Simulation summary

crystal; case; method; remark; result
amorphous Al2O3 with 7.2 OH/nm²; reaction O-H* + HfCpCl3 → O-HfCl3* + CpH (HfCpCl3 = trichloro(cyclopentadienyl)hafnium), cell footprint 1.11 nm², gas pressure set to 10 Pa; transition-state theory on HSE06-D3(BJ)//r²SCAN+rVV10; "r2SCAN+rVV10 missed its lab check on sticking probabilities; a higher saddle may lie on the way; includes a surface proton's move; one patch of a glass that a learned potential made; other bonds change too; the slab has a lower form; with estimated vibrations"; "log10 of the net rate per site in s⁻¹, ignoring competing reactions (150 °C) -1.7; log10 of the net rate per site in s⁻¹, ignoring competing reactions (250 °C) 0.9; log10 of the net rate per site in s⁻¹, ignoring competing reactions (350 °C) 2.5; log10 of the net rate per site in s⁻¹, ignoring competing reactions (450 °C) 2.4"
amorphous SiO2 with 4.1 OH/nm²; "reaction O-H* + Ru(EtCp)2 → O-Ru(EtCp)* + EtCpH (Ru(EtCp)2 = bis(ethylcyclopentadienyl)ruthenium) at a full inhibitor layer of butyl(dimethylamino)dimethylsilane (bound by SiMe2(nBu)(NMe2) + H* → SiC6H15* + C2H7N; 2.1 per nm²), cell footprint 1.45 nm², gas pressure set to 10 Pa"; transition-state theory on HSE06-D3(BJ)//r²SCAN+rVV10; "not checked against measurements; an unconfirmed saddle; one patch of a glass that a learned potential made; the separated products may be too high; the slab has a lower form; with estimated vibrations"; "log10 of the net rate per site in s⁻¹, ignoring competing reactions (150 °C) -29.8; log10 of the net rate per site in s⁻¹, ignoring competing reactions (250 °C) -24.8; log10 of the net rate per site in s⁻¹, ignoring competing reactions (350 °C) -21.3"
clean Ru(0001) surface; "reaction C2H3O2* + NH3 → AcOH + NH2* at a full inhibitor layer of acetic acid (bound by AcOH → C2H3O2* + ½ H2; 7.6 per nm²), cell footprint 1.57 nm², gas pressure set to 10 Pa"; transition-state theory on rev-vdW-DF2//r²SCAN+rVV10; "r2SCAN+rVV10 missed its lab check on layers' densities and losses; includes a rearrangement of the surface"; "log10 of the net rate per site in s⁻¹, ignoring competing reactions (150 °C) -11.0; log10 of the net rate per site in s⁻¹, ignoring competing reactions (250 °C) -8.7; log10 of the net rate per site in s⁻¹, ignoring competing reactions (350 °C) -7.2; log10 of the net rate per site in s⁻¹, ignoring competing reactions (450 °C) -6.1"
monoclinic ZrO2(-111), hydroxylated (4.5 bridging OH per nm²); "reaction C6H11O* + H2O → C6H12O + OH* at a full inhibitor layer of 3-hexyne (bound by hexyne + H* → C6H11*; 3.0 per nm²), cell footprint 1.33 nm², gas pressure set to 10 Pa"; transition-state theory on HSE06-D3(BJ)//r²SCAN+rVV10; "r2SCAN+rVV10 missed its lab check on layers' densities and losses; the top comes before the co-reactant splits"; "log10 of the net rate per site in s⁻¹, ignoring competing reactions (150 °C) -6.2; log10 of the net rate per site in s⁻¹, ignoring competing reactions (250 °C) -4.2; log10 of the net rate per site in s⁻¹, ignoring competing reactions (350 °C) -3.4; log10 of the net rate per site in s⁻¹, ignoring competing reactions (450 °C) -2.8"
clean Mo(110) surface; reaction C6H6 → C6H5* + H* (by C-H scission), cell footprint 1.12 nm², gas pressure set to 10 Pa; transition-state theory on r²SCAN+rVV10; "this method missed its lab check on sticking probabilities; assumes that the H is carried off"; "log10 of the net rate per site in s⁻¹, ignoring competing reactions (150 °C) 3.8; log10 of the net rate per site in s⁻¹, ignoring competing reactions (250 °C) 4.4; log10 of the net rate per site in s⁻¹, ignoring competing reactions (350 °C) 4.4; log10 of the net rate per site in s⁻¹, ignoring competing reactions (450 °C) 4.3"
amorphous Ta2O5 surface model with OH at 4.7 nm⁻² and a bound Mo(CO)5 species produced from Mo(CO)6 with loss of CO; reaction Mo(CO)5* + H2 → Mo(CO)5(H2) (which leaves the surface), cell footprint 1.27 nm², gas pressure set to 10 Pa; transition-state theory on optB88-vdW//r²SCAN+rVV10; "not checked against measurements; one patch of a glass that a learned potential made; the slab has a lower form"; "log10 of the net rate per site in s⁻¹, ignoring competing reactions (150 °C) -2.9; log10 of the net rate per site in s⁻¹, ignoring competing reactions (250 °C) -1.3; log10 of the net rate per site in s⁻¹, ignoring competing reactions (350 °C) -0.2; log10 of the net rate per site in s⁻¹, ignoring competing reactions (450 °C) 0.5"
bare W(110); "reaction Hf(NEtMe)4 → C12H31HfN4* + H* (by C-H scission; Hf(NEtMe)4 = tetrakis(ethylmethylamido)hafnium) at a full inhibitor layer of acetic acid (bound by AcOH → C2H3O2* + ½ H2; 7.4 per nm²), less one molecule per cell,, 1.48 nm² cell, gas at 10 Pa"; transition-state theory on r²SCAN+rVV10; "not checked against measurements; an unconfirmed saddle; assumes that the H is carried off; with estimated vibrations"; "log10 of the net rate per site in s⁻¹, ignoring competing reactions (150 °C) -20.5; log10 of the net rate per site in s⁻¹, ignoring competing reactions (250 °C) -18.0; log10 of the net rate per site in s⁻¹, ignoring competing reactions (350 °C) -16.3"
bare TiN(100); "reaction [CH3O]* + Ru(EtCp)(dmpd) → dmpd* + [CH3O]Ru(EtCp) (Ru(EtCp)(dmpd) = (2,4-dimethylpentadienyl)(ethylcyclopentadienyl)ruthenium) at a full inhibitor layer of trimethoxy(propyl)silane (bound by Si(nPr)(OMe)3 → SiC5H13O2* + CH3O*; 1.7 per nm²), 1.78 nm² cell, gas at 10 Pa"; transition-state theory on r²SCAN+rVV10; "not checked against measurements; from a constrained structure, not a true saddle; its electronic state is in doubt; the final products' energy is unknown; with estimated vibrations"; "log10 of the net rate per site in s⁻¹, ignoring competing reactions (150 °C) -54.5; log10 of the net rate per site in s⁻¹, ignoring competing reactions (250 °C) -44.4; log10 of the net rate per site in s⁻¹, ignoring competing reactions (350 °C) -37.5"
amorphous HfO2 with 6.7 OH/nm²; "reaction O-H* + HfCp(NMe2)3 → O-Hf(C5H5)(NMe2)2* + HNMe2 (HfCp(NMe2)3 = (cyclopentadienyl)tris(dimethylamido)hafnium) at a full inhibitor layer of HCOOH (bound by HCOOH + OH* → CHO2* + H2O; 6.7 per nm²), less one molecule per cell,, cell footprint 1.19 nm², gas pressure set to 10 Pa"; transition-state theory on HSE06-D3(BJ)//r²SCAN+rVV10; "not checked against measurements; a lower path may exist; a surface atom is drawn up, over an unknown barrier; from a constrained structure, not a true saddle; one patch of a glass that a learned potential made; other bonds change too; the top may be a constrained point on the way into the layer; with estimated vibrations"; "log10 of the net rate per site in s⁻¹, ignoring competing reactions (150 °C) -21.9; log10 of the net rate per site in s⁻¹, ignoring competing reactions (250 °C) -19.1; log10 of the net rate per site in s⁻¹, ignoring competing reactions (350 °C) -17.2"
native cobalt oxide, modelled as wurtzite CoO(0001) with 5.7 bridging OH/nm²; "reaction HfCl4 → HfCl3* + Cl* at a full inhibitor layer of butanethiol (bound by BuSH + OH* → C4H9S* + H2O; 5.7 per nm²), cell footprint 1.40 nm², gas pressure set to 10 Pa"; transition-state theory on HSE06-D3(BJ)//r²SCAN+rVV10; "not checked against measurements; a structure isn't fully relaxed; from a constrained structure, not a true saddle; the final products' energy is unknown; with estimated vibrations"; "log10 of the net rate per site in s⁻¹, ignoring competing reactions (150 °C) -33.7; log10 of the net rate per site in s⁻¹, ignoring competing reactions (250 °C) -27.5; log10 of the net rate per site in s⁻¹, ignoring competing reactions (350 °C) -23.2"
non-crystalline Si3N4 with 4.3 surface NH2 and 4.3 surface NH per square nanometer; reaction CF3C2H4SH → C3H4F3S* + H* (by S-H scission, opening one of the surface's Si-N bonds), cell footprint 1.16 nm², gas pressure set to 10 Pa; transition-state theory on rev-vdW-DF2//r²SCAN+rVV10; "this method missed its lab check on sticking probabilities; its edge-sharing tetrahedra may be unusually reactive; one patch of a glass that a learned potential made; the product can fall back, so it assumes a further step that takes 1 s; the slab has a lower form; with estimated vibrations"; "log10 of the net rate per site in s⁻¹, ignoring competing reactions (150 °C) -10.0; log10 of the net rate per site in s⁻¹, ignoring competing reactions (250 °C) -11.0; log10 of the net rate per site in s⁻¹, ignoring competing reactions (350 °C) -11.6; log10 of the net rate per site in s⁻¹, ignoring competing reactions (450 °C) -12.0"
clean Cu(111) surface; "reaction Ru(tmm)(CO)3 → Ru(tmm)(CO)2* + CO* (Ru(tmm)(CO)3 = tricarbonyl(trimethylenemethane)ruthenium) at a full inhibitor layer of 2,2,6,6-tetramethyl-3,5-heptanedione (enol) (bound by Hthd → C11H19O2* + ½ H2; 1.3 per nm²), less one molecule per cell,, cell footprint 1.48 nm², gas pressure set to 10 Pa"; transition-state theory on optB88-vdW//r²SCAN+rVV10; "not checked against measurements; an unconfirmed saddle; the inhibitors move aside, over an unknown barrier; the product can fall back, so it assumes a further step that takes 1 s; with estimated vibrations"; "log10 of the net rate per site in s⁻¹, ignoring competing reactions (150 °C) 1.9; log10 of the net rate per site in s⁻¹, ignoring competing reactions (250 °C) -0.9; log10 of the net rate per site in s⁻¹, ignoring competing reactions (350 °C) -2.8"
Cu native-oxide surrogate, Cu2O(100) with 5.6 bridging OH per square nanometer; "reaction O-[C4H12NSi]* + Hf(NMe2)4 → O-Hf(NMe2)3* + [C4H12NSi]NMe2 (Hf(NMe2)4 = tetrakis(dimethylamido)hafnium) at a full inhibitor layer of bis(dimethylamino)dimethylsilane (bound by SiMe2(NMe2)2 + H* → SiC4H12N* + C2H7N; 1.4 per nm²), cell footprint 1.43 nm², gas pressure set to 10 Pa"; transition-state theory on optB88-vdW//r²SCAN+rVV10; "not checked against measurements; a higher saddle may lie on the way; an unconfirmed saddle; other bonds change too; with estimated vibrations"; "log10 of the net rate per site in s⁻¹, ignoring competing reactions (150 °C) -13.7; log10 of the net rate per site in s⁻¹, ignoring competing reactions (250 °C) -12.2; log10 of the net rate per site in s⁻¹, ignoring competing reactions (350 °C) -11.0"
pristine NiAl(110); "reaction Hf(NMe2)4 → C8H23HfN4* + H* (by C-H scission; Hf(NMe2)4 = tetrakis(dimethylamido)hafnium), cell footprint 0.92 nm², gas pressure set to 10 Pa"; transition-state theory on optB88-vdW//r²SCAN+rVV10; "r2SCAN+rVV10 missed its lab check on sticking probabilities; assumes that the H is carried off; crowded by its periodic images; with estimated vibrations"; "log10 of the net rate per site in s⁻¹, ignoring competing reactions (150 °C) 1.3; log10 of the net rate per site in s⁻¹, ignoring competing reactions (250 °C) 3.4; log10 of the net rate per site in s⁻¹, ignoring competing reactions (350 °C) 3.5; log10 of the net rate per site in s⁻¹, ignoring competing reactions (450 °C) 2.3"
clean Co(0001) surface; "reaction SiMe2(NMe2)2 → C6H17N2Si* + H* (by C-H scission; SiMe2(NMe2)2 = bis(dimethylamino)dimethylsilane), cell footprint 0.84 nm², gas pressure set to 10 Pa"; transition-state theory on r²SCAN+rVV10; "this method missed its lab check on sticking probabilities; assumes that the H is carried off; crowded by its periodic images"; "log10 of the net rate per site in s⁻¹, ignoring competing reactions (150 °C) 4.3; log10 of the net rate per site in s⁻¹, ignoring competing reactions (250 °C) 3.9; log10 of the net rate per site in s⁻¹, ignoring competing reactions (350 °C) 2.8; log10 of the net rate per site in s⁻¹, ignoring competing reactions (450 °C) 2.0"